Simulation summary

| Formula | Symmetry | Theory | Formation energy [eV per atom] |
|---|---|---|---|
| tetragonal AgAlSiTe4 | I-4 | LAK | -0.27 |
| tetragonal Na2HgGeS4 | I-42m | hybrid DFT (HSE06) | -0.71 |
| monoclinic Na2ScTiO4 | P2/m | optPBE-vdW | -2.86 |
| LaInSeTe | R3m | DFT (r2SCAN) | -1.40 |